crystal; symmetry; case; theory; remark; result; lab value
rhombohedral intermetallic Rh3Cu2; #166; -; r2SCAN meta-GGA; -; "C33 377.4 GPa; C44 89.70 GPa; Poisson's ratio (Hill) 0.297; longitudinal sound velocity vl (polycrystalline) 5.734 km/s; transverse elastic wave velocity in the polycrystal 3.083 km/s; Debye temperature (elastic) 436.0 K"; -
Sr2Cu2Cr2TeS5; Pm; on the lattice of Ba2Cu2Cr2TeS5; r2SCAN meta-GGA; -; calculated bandgap energy 0.25 eV; -
orthorhombic tantalum tin silicide Ta3SnSi; #65; constrained to the Zr3SnSi lattice; DFT (PBEsol); -; "nearest-neighbor distance averaged over all atoms 2.727 Å; average first-shell bond length around the Ta site 3.062 Å"; -
monoclinic Hg9ZnMg2S6Te6; #8; -; PET-OMAD-S (machine-learned potential); -; "modulus of rigidity (Hill average) 13.34 GPa; Hill-averaged Young's modulus 36.50 GPa; Poisson's ratio (Hill) 0.368; longitudinal sound velocity vl (polycrystalline) 3.047 km/s; transverse elastic wave velocity in the polycrystal 1.392 km/s; Debye temperature (elastic) 152.2 K"; -
monoclinic barium strontium mercury oxide Ba2SrHgO4; #10; -; M06; -; calculated direct band gap 3.530 eV; -
orthorhombic CdPb3SSe3; #44; +1% strain applied along the [100] axis; rVV10; -; volume per atom 28.3 Å³/atom; -
hexagonal indium monoselenide; #194; from an initial WZ structure; r2SCAN+D3(BJ); -; "theoretical density 5.357 g/cm3; nearest-neighbor distance averaged over all atoms 2.846 Å; lattice constant a 4.930 Å; unit cell dimension c 5.709 Å; minimum nearest-neighbour distance for In 2.846 Å"; InSe (rhombohedral, R3m): density 5.59 g/cm³
trigonal scandium titanium arsenide Sc2TiAs3; #164; -; MACE-MPA-0 (machine-learned potential); -; lowest optical phonon frequency at Γ (imaginary shown as negative) 117.8 cm⁻¹; -
orthorhombic calcium zirconate; -; +1.6% strain applied along the [010] axis; PET-OMAD-S (machine-learned potential); -; "energy relative to the unstrained structure 2.309 meV/atom; uniaxial stress σ (positive in tension) 3.581 GPa"; -
tetragonal intermetallic TaW6Cu; #123; -; EAM (force field); without LO-TO splitting; highest Γ-point phonon frequency 229 cm⁻¹; -
tetragonal magnesium platinum phosphide Mg2Pt5P2; #123; -; MS-B86bl; -; mean density of states in a window of roughly ±0.2 eV centred on EF 0.211 states/eV per atom; -
PtS2F2; C2/m; -; r2SCAN+rVV10; -; heat of formation -0.49 eV/atom; -
monoclinic ReMoPBi3; #8; -; HSE06 hybrid DFT; -; mean density of states in a window of roughly ±0.2 eV centred on EF 0.502 states/eV per atom; -
orthorhombic intermetallic PtPd7; #65; -; r2SCAN meta-GGA; -; mean density of states in a window of roughly ±0.2 eV centred on EF 2.033 states/eV per atom; -
orthorhombic iridium thallium bismuth oxide IrTl2BiO8; #65; -; DFT (PBEsol); doubtful; volume per atom 13.7 Å³/atom; -
tetragonal yttrium rhodium aluminum germanide YRh2AlGe; #129; -; SevenNet-0 (machine-learned potential); -; volume per atom 17.9 Å³/atom; -
triclinic C6H6In2I2Se4; #2; under 1 GPa pressure; HSE06+D3; -; calculated bandgap energy 3.36 eV; -
monoclinic NiSi2P3; #8; ordered Cm structure; r2SCAN+rVV10; doubtful: it includes the strain energy of another functional's geometry; heat of formation -0.27 eV/atom; -
rhombohedral SbScO3; #160; -; HSE06 hybrid DFT; -; "strong-absorption edge at α = 10 × 10⁴ cm⁻¹ 4.928 eV; R(589 nm) 11.41 %; refractive index n (λ = 589 nm) 2.020; extinction coefficient at 589 nm 0.000; refractive index n (λ = 193 nm) 2.788; extinction coefficient at 193 nm 0.772"; -
tungsten disulfide; -; nanosheet, -0.5% equibiaxial in-plane strain; WC; -; EA 3.63 eV; -
trigonal Ga2Zn2S2Se3; #164; -; r2SCANh; -; calculated bandgap energy 1.33 eV; -
L10 PtCo; #123; +4.5% biaxial strain parallel to (001), zero out-of-plane strain; DFT-LDA; -; "M_orb for the most magnetic atomic species 0.111 Bohr magnetons; energy relative to the unstrained structure 85.55 meV/atom; mean in-plane stress (negative in compression) 21.29 GPa"; -
BaPb2Te3; P-3m1; +1% biaxial strain in the (0001) plane; AM05; -; effective mass of electrons 0.18 mₑ; -
kyanite (Al2SiO5); -; biaxial ε∥ = +1%, (001) plane; DD-r2SCANH; doubtful: a label or description may not fit the structure that was computed; calculated bandgap energy 9.58 eV; unstrained Al2SiO5 (kyanite, P-1): band gap 9.4 eV (300 K, normal-incidence specular reflectance)
BeBr2; Ibam; -; r2SCAN+D3(BJ); -; calculated direct band gap 6.123 eV; -
monoclinic magnesium zirconium molybdenum nitride Mg2ZrMoN4; #10; -; AM05; doubtful: it includes the strain energy of another functional's geometry; heat of formation -1.19 eV/atom; -
monoclinic intermetallic Ni8Sn3; #12; -; HSE06 hybrid DFT; -; volume per atom 12.8 Å³/atom; -
Ga6InN2As5; Cm; -; HSE06 hybrid DFT; -; calculated direct band gap 0.424 eV; -
monoclinic ordered Ge6.5Si0.5C; #8; -1% strain applied along the [001] axis; HISS; -; calculated bandgap energy 0.00 eV; -
hexagonal intermetallic W3Co2Cu3; #189; -; MS1; -; mean density of states in a window of roughly ±0.2 eV centred on EF 0.892 states/eV per atom; -
tetragonal intermetallic Co2AuSn; #123; biaxial ε∥ = +2%, (100) plane; MVS; -; "mean density of states in a window of roughly ±0.2 eV centred on EF 1.254 states/eV per atom; average band velocity magnitude at EF 2.402 10⁵ m/s; near-EF spin polarization -71.54 %; highest spin moment of any atom 1.527 Bohr magnetons"; -
triclinic Al4Cd4CaSrN8; #1; -; DD-RSH-CAM; -; calculated direct band gap 1.817 eV; -